With PBE0, we obtain for GeF$_{3}$ (space group P2$_{1}$) a formation energy per atom of -2.35 eV/atom.

Calculations on Sc$_{4}$Zr$_{4}$Pt$_{7}$Cu (space group Cmmm) (spin-unpolarized) with DFT-r2SCAN yield a crystallographic density D$_{x}$ of 11.31 g cm⁻³, an atomisation energy per atom of 6.19 eV/atom and a N(E$_{F}$) of 0.742 per eV per atom.

Calculations on WMoSe$_{2}$S$_{2}$ (space group P$\bar{6}$m2) with r²SCAN+D4 yield a crystallographic density D$_{x}$ of 7.14 g cm⁻³ and a signed distance to the hull of all other phases (positive above) of 13 meV per atom.

With r²SCAN+D4, we obtain for SbOCl (space group P21/m) a crystallographic density D$_{x}$ of 4.28 g cm⁻³ and a signed distance to the hull of all other phases (positive above) of 22 meV per atom. Measurements on SbOCl (P21/c) find a density of 4.31 g/cm³ (directly measured density).

Calculations on triclinic BiNbO$_{4}$ with DFT-r2SCAN yield a crystallographic density D$_{x}$ of 7.36 g cm⁻³, a signed distance to the hull of all other phases (positive above) of 8 meV per atom and an atomisation energy per atom of 5.64 eV/atom. Experiment gives BiNbO4 (phase not stated) a density of 7.297 g/cm³ (from XRD lattice parameters).

With DFT-r2SCAN, we obtain for K$_{2}$PtH$_{6}$ (space group Fm$\bar{3}$m) a formation energy per atom of -0.48 eV/atom.

Calculations on Ca$_{2}$TiO$_{4}$ (space group Pbam) with a calculation of effective masses (r²SCAN on HSE06's structure, without spin-orbit coupling) yield an average effective mass of holes with the r²SCAN functional of 1.92 m0, an electron DOS mass of 5.91 m0, a minimum directional electron effective mass of 0.93 m0, an interband spacing to the next-higher band at the electron band edge of 0.00 eV, a density of states effective mass of holes m$_{dh}$ of 1.97 m0 and a hole effective mass in the lightest direction of 1.25 m0.

Calculations on BaBC$_{3}$N$_{3}$ (space group R$\bar{3}$c) (gap: HSE06, wavelength: 589, thickness: 500) with r²SCAN with independent particles and HSE06's gap, where absorption reaches 1 per μm (remark: by direct transitions alone, 0.05 eV above the indirect gap) yield an optical absorption edge taken at α = 1 μm⁻¹ of 2.92 eV.

Calculations on AgNbO$_{3}$ (space group Pm$\bar{3}$m) with DFT-r2SCAN yield a mean effective mass m* of the heavier charge carrier of 1.85 m0.

Calculations on cubic CsMgBr₃ (cesium magnesium bromide) (space group Pm3̄m) with r²SCAN+rVV10 yield a formation energy per atom of -1.88 eV/atom.

Calculations on Ti$_{3}$Be$_{4}$B$_{4}$ (space group I4/mmm) with DFT-PBEsol yield a magnetic moment of 0.00 Bohr magnetons per atom.

With r²SCAN+rVV10, we obtain for Li$_{3}$SbS$_{3}$ (space group R3m) a mean refractive index change per unit pressure of 33.78 10⁻³ per GPa, a maximum stress-optic coefficient of 30.5 per TPa, a maximum acousto-optic figure of merit M$_{2}$ for longitudinal waves of 44.72 10⁻¹⁵ s³/kg and a maximum n⁷p²/(ρv) for Brillouin scattering of 865 10⁻⁹ m² s/kg.

With r²SCAN+rVV10, we obtain for CsGa2I7 (space group C2) a formation energy per atom of -0.84 eV/atom.

Calculations on La2PI2 (space group P-3m1) with linear response in PBEsol yield a λ$_{e}$-ph of 0.21.

Calculations on CoGa$_{3}$ (space group P4$_{2}$/mnm) with DFT-r2SCAN yield a current spin polarisation (positive for majority spin) of 0.0 %, a lowest Drude plasma frequency in any crystal direction of 2.50 eV, a highest Drude plasma frequency along any direction of 2.60 eV, a product of bulk resistivity and electron mean free path of 34.4 10⁻¹⁶ Ω m², a best-axis resistivity scaling figure of merit ρ$_{0}$ × λ of 31.2 10⁻¹⁶ Ω m² and a worst-axis ρλ product of 36.3 10⁻¹⁶ Ω m².

With DFT-r2SCAN, we obtain for K2Hg3Sn2F12 (space group C2/m) a crystallographic density D$_{x}$ of 5.94 g cm⁻³, a signed distance to the hull of all other phases (positive above) of -1 meV per atom and an atomisation energy per atom of 3.49 eV/atom.

Calculations on KNa$_{2}$As (space group Fm$\bar{3}$m) with DFT-r2SCAN yield a crystallographic density D$_{x}$ of 2.70 g cm⁻³, a signed distance to the hull of all other phases (positive above) of 19 meV per atom and an atomisation energy per atom of 1.98 eV/atom.

Calculations on Lu$_{2}$TaMoC$_{4}$ (space group R$\bar{3}$m) with PBEsol with the coupling to phonons yield an electronic specific heat coefficient γ of 15.51 mJ/(mol K²).

With DFT-r2SCAN, we obtain for ScMgPd (space group P$\bar{6}$2m) a magnetic moment of 0.00 Bohr magnetons per atom.

With the Bethe-Salpeter equation (on r²SCAN's bands), we obtain for Hg$_{2}$SbF$_{7}$ (space group C2/m) an E$_{b}$^BSE (lowest singlet exciton) of 1.351 eV, a splitting between the lowest singlet and the lowest bright exciton of 0.000 meV, a total oscillator strength per unit volume of the lowest-energy bright exciton of 3.68 per nm³, a lowest bright exciton oscillator strength for optimally polarised light of 11.0 per nm³ and a singlet–triplet energy gap ΔE$_{ST}$ of 891.1 meV.

Calculations on Rb2PtICl3 (space group Amm2) with full matrix elements in PBEsol, on HSE06's bands yield a hole mobility μ$_{h}$ (full matrix elements) of 1 cm2/V·s.

Calculations on Li$_{3}$NiNCl (space group Pmmm) with DFT-r2SCAN yield a calculated bandgap of 0.00 eV.

With DFT-r2SCAN, we obtain for BaSmNi2O6 (space group P4/mmm) a formation energy per atom of -2.10 eV/atom.

Calculations on LiPdSb (space group F-43m) with DFT-r2SCAN yield a solar absorptivity of a planar surface of 19 %, a localized surface plasmon resonance quality factor −ε$_{1}$/ε$_{2}$ at 633 nm of 5.42, an optical reflectance for 633 nm light of 91 %, a luminous transmittance in daylight (10 nm film) of 69 %, a difference in %R between polarizations (λ = 633 nm) of 0 points and a middle principal plasma frequency normalised by the highest of 1.

With phonons at Γ and the response to a field (PBEsol), we obtain for Sm$_{2}$O$_{2}$S (space group P$\bar{3}$m1) (temperature: 300, carriers: holes, doping: 19) a static dielectric constant ε$_{s}$ (AMSET input) of 13.8 and an effective polar optical phonon energy of 54 meV.

Calculations on K$_{2}$Hf$_{3}$Se$_{3}$S$_{3}$ (space group Cm) with r²SCAN+rVV10 yield a magnetic moment of 0.00 Bohr magnetons per atom.

With DFT-r2SCAN, we obtain for α-ZnMoO$_{4}$ a total (electronic + ionic) dielectric constant of 8.5. Experimentally, it has a static permittivity of 8.67 (ceramic, microwave frequency).

Calculations on LiMnSb (space group P63mc) with r²SCAN+rVV10 yield a m$_{h}$* along the heaviest direction of 2.06 m0, a vertical energy spacing from the valence band edge to the next band below of 0.31 eV, a minimum CB to CB+1 separation ΔE$_{min}$ around the CBM of 0.00 eV and a smallest separation ΔE$_{min}$ to the next band for near-edge hole states of 0.00 eV.

Calculations on 1T-HfS$_{2}$ (space group P$\bar{3}$m1) with DFT-r2SCAN yield a high-frequency dielectric constant ε$_{∞}$ (r2SCAN) of 7.49. Measurements on it find an electronic permittivity of 5.3 (CdI2 type, in the basal plane, 298 K, infrared reflectance).

With DFT-HSE06, we obtain for Sn2SiS4 (space group P2/c) a calculated bandgap of 1.58 eV. Experiment gives Sn2SiS4 (monoclinic, P21/c) a band gap of 2.0 eV.

With phonons alone in PBEsol, at 300 K, we obtain for CsCu$_{2}$S$_{2}$ (space group I4/mmm) an electronic mean free path ℓ at T = 300 K of 5.8 nm.

With r²SCAN, of the electrons alone, at long wavelengths, we obtain for RbAgBi$_{2}$O$_{4}$ (space group P$\bar{3}$m1) a refractive index n of 2.342 and a birefringence of 0.390.